First-principles data

Compound & System & Theory & Result \\
\hline
Sc in place of Al at the 180° domain wall on (10-10) in wurtzite AlN & the zigzag inversion boundary IDB*, charge 0, one defect per 93 Å² of wall & r2SCAN+rVV10 & minimum Sc bond length at the lowest-energy domain-wall site 2.02 angstrom; net atomic charge of Sc from Bader analysis, most stable site at the DW 1.88 e; min. Sc bond length (preferred domain) 2.03 angstrom; q_Bader(Sc) in the preferred domain 1.88 e \\
scandium replacing gallium paired with oxygen replacing nitrogen at the 180-degree domain wall on (21-30) in wurtzite GaN & IDB* inversion domain boundary, kinks every 2½ unit cells, wall step by motion of these kinks, defect charge +1, positions (0.333, 0.667, 0) and (-0.333, 0.333, 0) in units of the nonpolar parent's lattice vectors, 1 defect per 87 Å² of wall & r2SCAN+rVV10 & minimum Sc bond length at the lowest-energy domain-wall site 2.01 angstrom; net atomic charge of Sc from Bader analysis, most stable site at the DW 1.92 e; minimum O bond length at the lowest-energy domain-wall site 1.95 angstrom; net atomic charge of O from Bader analysis, most stable site at the DW -1.38 e; min. Sc bond length (preferred domain) 2.03 angstrom; q_Bader(Sc) in the preferred domain 1.92 e \\
Sc in place of Zr at the 180° domain wall on (010) in polar orthorhombic (Pca21) ZrO2 & with the tetragonal pattern kept and the polar layers in register, charge -1, defect at (0, 0, 0) of the non-polar parent's cell, one defect per 54 Å² of wall & r2SCAN+rVV10 & minimum Sc bond length at the lowest-energy domain-wall site 2.06 angstrom; net atomic charge of Sc from Bader analysis, most stable site at the DW 2.14 e; min. Sc bond length (preferred domain) 2.06 angstrom; q_Bader(Sc) in the preferred domain 2.14 e \\
B in place of Al paired with Sc in place of Al at the 180° domain wall on (21-30) in wurtzite AlN & an IDB* with a kink every 2½ cells, whose step moves those kinks, charge 0, defect at (0.333, 0.667, 0) and (-0.667, -0.333, 0) of the non-polar parent's cell, one defect per 82 Å² of wall & r2SCAN+rVV10 & min. Sc bond length (preferred domain) 2.03 angstrom; q_Bader(Sc) in the preferred domain 1.88 e \\